Simulation summary

formula; case; theory; remark; result
amorphous Ga-Zn oxide (Ga:Zn = 1:5); "Zn atom (bonded to 4 O; 3.30 Å from the defect) at interstitial H (charge -1; as a hydroxyl; nearest metals Zn at 2.4 Å, Zn at 2.4 Å, Zn at 2.6 Å, Zn at 2.6 Å and Zn at 3.3 Å)"; r2SCAN meta-GGA; "such values missed their lab check; a learned potential made the glass; it may ionize in a larger cell; metals trap two of the electrons, and in HSE06 such forms are almost never as stable as charge +1; includes a lasting rearrangement of the glass"; "⁶⁷Zn quadrupole coupling C_Q (eQV_zz/h) 24.1 MHz; quadrupole asymmetry parameter η 0.26"
monoclinic (P21/c) ZrO2; clamped to the polar phase's (001) plane at +1% biaxial strain, in its own lowest orientation; DFT-LDA; not checked against measurements; "smallest of the three pseudocubic lattice parameters 5.066 Å; intermediate axis length of the pseudocubic unit cell 5.192 Å; maximum pseudocubic lattice parameter 5.266 Å"
Hf(OiPr)4 adsorbed on bare Co(0001); coverage 0.68 per nm², intact; r2SCAN+rVV10; -; "shortest bond from adsorbate Hf to surface Co 2.64 Å; shortest bond from adsorbate O to surface Co 1.97 Å; maximum adsorption-induced Hf–O bond length change 0.280 Å; maximum adsorption-induced C–O bond length change 0.049 Å; maximum adsorption-induced C–H bond length change 0.016 Å"
amorphous Si3N4 with 4.3 NH2 and 4.3 NH per nm²; butanal adsorbed, 1.16 nm² cell; r2SCAN+rVV10; "one patch of a glass that a learned potential made; the slab has a lower form"; "adsorption-induced change in cell dipole moment, positive with the positive end outward 0.11 e Å; ΔE_ZPE of adsorption 0.04 eV; harmonic entropy change of adsorption, ΔS_ads(250 °C, 1 bar) -167 J/(mol K)"
[Ga(C2H3N3)(OH)(H2O)4]²⁺(aq); "octahedral, singlet, ligand bound by 1 ring N, protonated at ring N; ligand, in any protonation state: 1,2,3-triazole"; ωB97M-V/SMD//B3LYP-D4 with no outer waters; -; "Ga-N(ring) bond order (Wiberg) 0.43; Wiberg bond index (WBI) between Ga and the hydroxo ligand 0.68; minimum gallium–water Wiberg bond index 0.35; largest Ga–O(water) Wiberg bond index 0.36"
monoclinic HfO2(-111) fluorinated to 18.3 F atoms/nm²; "C atom (in C2H6In; bonded to 3 H and In; one of 2 alike) of reacted InMe3 (split into C2H6In (on F) and CH3 (on Hf)), coverage 0.76 per nm²"; r2SCAN ΔSCF on r2SCAN+rVV10 geometries; "its lab check passed, but had no case like this; the surface is metastable, as it has a lower form; other products may be lower"; EB(C 1s) (adsorbate-free surface E_vac = 0, calibrated to one experimental line) 290.45 eV
clean AlN(10-10); "band of the N-N stretch of NH bonded to Al and N (mixed with the skeletal bend at Al bonded to four N; one mode per cell) at the reacting site after the step N2H4(g) → N2H3* + H* (at two bonded surface atoms (bare Al and bare N)), 1.2 nm² cell"; r2SCAN+rVV10; the product may have lower forms; "mean length of the bonds involved in the stretch 1.475 Å; Cartesian interatomic force constant along the bond 15.6 eV/Å²; participation of the named motion in the band 63 %"
bare Ir(111); "C atom (in CH3; bonded to 3 H, and to Ir of the surface) of the adsorbed product of the step InMe3 → InMe2* + Me*, coverage 0.98 per nm²"; r2SCAN ΔSCF on r2SCAN+rVV10 geometries; "its lab check passed, but had no case like this; the product may have lower forms"; C 1s BE (vs. EF, one-point calibration to experiment) 282.80 eV